Calculated properties

r2SCAN run on amorphous Fe57B20Hf13Zr10 (remark: a learned potential made the glass) finished: ρ = 8.608 g cm⁻³, average number of nearest neighbors per atom = 11.8, mean bond distance = 2.599 Å, formation energy per atom = -0.0603 eV/atom
r2SCAN run on amorphous Si–Al–Mg–B–O–N (26.1 at.% Si, 6.4 at.% Al, 5.6 at.% Mg, 4.7 at.% B, 22.9 at.% O and 34.3 at.% N) (remark: a learned potential made the glass) finished: static dielectric constant ε0 = 7.68
r2SCAN+rVV10 run on melt-quenched amorphous Si₀.₇₈Zr₀.₂₂O₀.₃₅N₁.₁ (remark: a learned potential made the glass) finished: ρ = 3.669 g cm⁻³, Young's modulus = 197 GPa, average cation coordination number = 4.45, mean bond distance = 1.866 Å, formation energy per atom = -1.61 eV/atom
r2SCAN+rVV10 run on melt-quenched amorphous ZrO₂–TiO₂–SiO₂–Y₂O₃ (47.6 mol% ZrO₂, 25.9 mol% TiO₂, 18.4 mol% SiO₂, 8.1 mol% Y₂O₃) (remark: a learned potential made the glass) finished: ρ = 4.498 g cm⁻³, Young's modulus = 117 GPa, average cation coordination number = 5.78, mean bond distance = 2.059 Å, formation energy per atom = -3.48 eV/atom
r2SCAN with HSE06's shift run on melt-quenched amorphous As₅₀Se₄₀Ge₁₀ (remark: a learned potential made the glass) finished: RI at 1550 nm = 3.069
r2SCAN+rVV10 run on melt-quenched amorphous Ge₃₉Si₂₃Se₃₈ (at.%) (remark: a learned potential made the glass) finished: ρ = 4.234 g cm⁻³, Young's modulus = 44.7 GPa, average number of nearest neighbors per atom = 3.23, mean bond distance = 2.410 Å, formation energy per atom = -0.0898 eV/atom
r2SCAN with HSE06's shift run on melt-quenched amorphous Ge₄₆Si₂₂Te₃₂ (at.%) (remark: a learned potential made the glass) finished: RI at 1550 nm = 4.493
r2SCAN with HSE06's shift run on amorphous Si87B13 oxide (remark: a learned potential made the glass) finished: theoretical band gap energy by the Tauc method = 8.22 eV, RI at 633 nm = 1.461
r2SCAN with HSE06's shift run on melt-quenched amorphous TiO₂–PbO–TeO₂ (44 mol% TiO₂, 15 mol% PbO, 41 mol% TeO₂) (remark: a learned potential made the glass) finished: theoretical band gap energy by the Tauc method = 3.57 eV, RI at 633 nm = 2.278
r2SCAN+rVV10 run on melt-quenched amorphous Si₉₄O₆ (at.%, density 2.232 g/cm³) (remark: a learned potential made the glass) finished: Young's modulus = 110 GPa, mean bond distance = 2.329 Å, formation energy per atom = 0.0222 eV/atom, P = -1.8 GPa
r2SCAN+rVV10 run on amorphous Ge8S65Te27 (remark: a learned potential made the glass) finished: ρ = 3.437 g cm⁻³, Young's modulus = 13.6 GPa, average number of nearest neighbors per atom = 2.22, mean bond distance = 2.326 Å, formation energy per atom = 0.0337 eV/atom
r2SCAN+rVV10 run on amorphous As33Ge6Se61 (remark: a learned potential made the glass) finished: ρ = 4.334 g cm⁻³, Young's modulus = 15.1 GPa, average number of nearest neighbors per atom = 2.45, mean bond distance = 2.419 Å, formation energy per atom = -0.0699 eV/atom
a learned potential run on amorphous Al55Sr31Ti8Si6 oxide finished: ρ = 3.391 g cm⁻³, number of atoms per unit volume = 70.30 atoms/nm³, average cation coordination number = 5.037
r2SCAN+rVV10 run on melt-quenched amorphous Ga₉Se₉₁ (at.%) (remark: a learned potential made the glass) finished: ρ = 4.295 g cm⁻³, Young's modulus = 13.5 GPa, mean bond distance = 2.375 Å, formation energy per atom = -0.0544 eV/atom
r2SCAN+rVV10 run on melt-quenched amorphous B₂O₃–MgO–SiO₂ (53.8 mol% B₂O₃, 33.8 mol% MgO, 12.3 mol% SiO₂) (remark: a learned potential made the glass) finished: ρ = 2.203 g cm⁻³, Young's modulus = 50.9 GPa, average cation coordination number = 3.59, mean bond distance = 1.605 Å, formation energy per atom = -2.65 eV/atom
r2SCAN+rVV10 run on melt-quenched amorphous Ga₂₈Sb₂₇Te₃₉Se₆ (at.%) (remark: a learned potential made the glass) finished: ρ = 5.600 g cm⁻³, Young's modulus = 32.7 GPa, average number of nearest neighbors per atom = 3.15, mean bond distance = 2.716 Å, formation energy per atom = -0.181 eV/atom